formula  symmetry  case  functional  remark  result
clean W(110)  -  surface W atom (bonded to 10 W, and to C of the adsorbate; 0.1 Å above the adsorbate-free surface's top heavy atom) beside intact adsorbed MeCHO, surface concentration Γ = 0.88 nm⁻²  r2SCAN+rVV10  -  minimum bond distance r_min(W–W) 2.73 Å; longest W–W bond 3.18 Å; surface–adsorbate W–C bond length 2.44 Å
Ca/Si co-substituted wurtzite AlN with cation-site fractions of 8.33% Ca and 8.33% Si  -  (0001) epitaxial film, biaxial strain of +1%, alloy modelled by one Al40Ca4Si4N48 SQS, spatially uniform P reversal passing through hexagonal BN-like layers  r2SCAN+rVV10  -  mean distance moved by the anions relative to the cations 1.156 Å; effective charge per anion over the polarisation reversal path -3.01 e
AlF3 on the (110) surface of molybdenum  -  -  rev-vdW-DF2  this method missed its lab check  ΔE_ads (negative for stable adsorption) -1.94 eV; formation energy w.r.t. Al(s) + HF(g) + H2(g) -5.66 eV
a-In–Ga–Zn–O with cation ratio In:Ga:Zn = 5:1:3  -  In atom (bonded to 4 O at 2.03 to 2.12 Å), quenched, defect-free, sample ID 2  r²SCAN  such values missed their lab check, which had only other elements; a learned potential made the glass  ¹¹⁵In nuclear quadrupole coupling constant (C_Q) -271 MHz; electric-field-gradient (EFG) asymmetry η 0.66
ilmenite-type LaGaO3  -  stress-free  PBEsol  not checked against measurements; the ilmenite-type cell is probably only metastable; the ilmenite-type cell's phonons weren't tested  energy above the perovskite phase 1022.4 meV per formula unit
the reaction O3* → O2* + O* on Rh(111) precovered with 6.0 O per nm²  -  1.01 nm² cell  RPBE//rev-vdW-DF2  not checked against measurements; an adsorbed state may be short-lived; it may split as it lands  surface reaction energy ΔE, each adsorbate in its own cell -1.82 eV
OH-terminated amorphous HfO2 (6.7 OH nm⁻²)  -  reaction O-H* + Hf(NMe2)4 → O-Hf(NMe2)3* + HNMe2 (Hf(NMe2)4 = tetrakis(dimethylamido)hafnium) at a full inhibitor layer of iodoethane (bound by EtI → C2H5* + I*; 1.7 per nm²), less one molecule per cell,, at a gas pressure of 10 Pa, in a 1.19 nm² simulation cell  transition-state theory on optB88-vdW//r2SCAN+rVV10  not checked against measurements; one patch of a glass that a learned potential made; other bonds change too; with estimated vibrations  Ea(from adsorbed state, 250 °C) in the Arrhenius rate law 0.43 eV; base-10 logarithm of the unimolecular rate constant from the adsorbed state in s⁻¹ at 250 °C 9.0; decadic logarithm of the reverse reaction rate constant, k in s⁻¹, at 250 °C 5.5; lg of the reactive collision probability at the surface at 250 °C 0.0
N-adatom 2×2 surface of AlN(0001), covered with H  -  reaction AlCl3(g) + H* → AlCl2* + HCl(g) (exchange with a surface group; the molecule's Cl atom bonds to the surface group's H atom, and the rest of the molecule stays on the surface) at a surface N adatom, 1.00 nm² slab cell  rev-vdW-DF2//r2SCAN+rVV10  not checked against measurements  binding energy before reaction (negative if bound) -1.78 eV; net reaction energy including product desorption, from separated reactants to separated products 0.11 eV
the aqueous half-reaction [MoO2F(OH)(H2O)2] + H⁺ + e⁻ ⇌ [MoOF(OH)2(H2O)2]  -  -  PBE0-D3(BJ)/SMD//B3LYP-D4 with no outer waters  the same calculation in ωB97M-V/SMD missed its lab check; the method's mean absolute error on like measurements is 0.38 V  standard redox potential (vs. SHE) 0.09 V
Sn silicate Sn-O scission by HF with H3O⁺ (aqueous, cluster model Sn(OH)3-OSi(OH)3)  -  reactants plus 3 explicit H2O, preformed etchant complex conc. 1 M, incoming group attaches to the metal first  LC-ωPBE-D3(BJ)/SMD//B3LYP-D4  this method missed its lab check; includes the metal's uptake of water; the metal may hold too few waters; forms with a further bridge, which can be much lower, were left out  G(reactant complex) − G(separated reactants) at 25 °C -56.1 kJ mol⁻¹; G(TS1) − G(separated reactants) for Sn–F formation at 25 °C -10.3 kJ mol⁻¹; ΔG of the first intermediate (bond unbroken, new non-aqua ligand on the metal) vs. separated reactants at 25 °C -88.8 kJ mol⁻¹; ΔG of the second intermediate vs. separated reactants (bond intact, new ligand other than H2O on the metal, 25 °C) -56.2 kJ mol⁻¹; Gibbs free energy of TS3 (Sn-O bond cleavage) relative to the separated reactants at 25 °C -18.8 kJ mol⁻¹; ΔG of the product complex vs. separated reactants (25 °C) -59.5 kJ mol⁻¹
isolated system of one neutral tin atom and one neutral tellurium atom  -  zero of energy at infinitely separated atoms, lowest electronic state obtained  scalar-relativistic r2SCAN  not checked against measurements  E_int at R = 2.4 Å -3.928 eV
clean Ru(0001)  -  reaction benzotriazole → C6H5N3* (with its ring open), lateral cell area: 1.01 nm²  r2SCAN+rVV10  not checked against measurements  ΔE, separated reactants → adsorbed products, annealed surface -4.64 eV
a-In–Ga–Zn–O with cation ratio In:Ga:Zn = 4:2:3  -  O atom (bonded to 2 In and 2 Zn; 2.97 Å from the defect) at an O vacancy (charge 0; the missing O was bonded to 2 In, 1 Ga and 1 Zn; nearest metals In at 1.7 Å, Zn at 1.9 Å, In at 2.5 Å, Ga at 2.6 Å and Zn at 3.5 Å)  HSE06 on r2SCAN geometries  such values missed their lab check; a learned potential made the glass; it may ionize in a larger cell  ¹⁷O C_Q -2.57 MHz
MnP-type nickel monosilicide  Pnma, orthorhombic  vacancy-mediated Al diffusion on the Ni sublattice, path: the lowest for long-range travel along one line  PBEsol  a rival form or path lies close; not checked against measurements  pressure derivative of the migration barrier, dE_m/dP 6.7 Å^3; strain derivative of the migration barrier for biaxial strain in the (001) plane (tensile positive) -163 meV/%; strain coefficient of the migration energy under uniaxial tension along [100] -99 meV/%
Si(100)-(2×1) with two Cl atoms per dimer, one at each end  -  C atom (in C11H13Hf; bonded to 3 H and Hf) of reacted HfCp2Me2 (split into C11H13ClHf (with Cl from the slab, with no bond to the surface) and CH3 (on Si)), surface concentration Γ = 0.85 nm⁻²  r2SCAN on r2SCAN+rVV10 geometries  other products may be lower  C Bader charge (ground state) -0.38 e; Bader charge on C in the core-hole state, including the charge of the hole -1.21 e; core-hole-induced increase in the adsorbate's Bader electron count (overestimates CT) 0.12
encounter complex for gas-phase conversion of RhCl(PF3)2 and SiH2Cl2 into RhH(PF3)2 and SiHCl3 by ligand exchange  -  in the singlet electronic state  ωB97M-V//ωB97X-D3(BJ)  not checked against measurements  enthalpy at 298 K with respect to the infinitely separated reactants -82.8 kJ mol⁻¹